compound, case, theory, remark, electric quadrupole coupling constant C_Q of the O-17 nucleus [MHz]
amorphous InGaZnO4 of low density (4.75 g/cm³), "O atom (bonded to 2 Ga and 1 Zn; 2.87 Å from the defect) at an O vacancy holding one H (charge +1; as H on metal; the missing O was bonded to 2 In, 1 Ga and 1 Zn; nearest metals Ga at 2.0 Å, In at 2.0 Å, In at 2.5 Å, Zn at 2.8 Å and Zn at 3.5 Å)", LAK on r²SCAN geometries, such values missed their lab check; a learned potential made the glass, 4.63
amorphous In-Ga oxide (In:Ga = 1:1), "O atom (bonded to 3 In; 3.00 Å from the defect) at interstitial H (charge +1; as a hydroxyl; nearest metals In at 2.6 Å, In at 2.7 Å, Ga at 2.8 Å, In at 2.8 Å and Ga at 2.9 Å)", LAK on r²SCAN geometries, such values missed their lab check; a learned potential made the glass, 3.94
amorphous InGaZnO_x (In/Ga/Zn molar ratio 1/3/6), "O atom (bonded to 2 In and 2 Zn; 2.92 Å from the defect) at an O vacancy holding one H (charge +1; as H on metal; the missing O was bonded to 2 In, 1 Ga and 1 Zn; nearest metals In at 1.8 Å, Zn at 2.2 Å, Ga at 2.2 Å, In at 2.5 Å and Zn at 3.4 Å)", HSE06 on r²SCAN geometries, such values missed their lab check; a learned potential made the glass; includes a lasting rearrangement of the glass, -1.06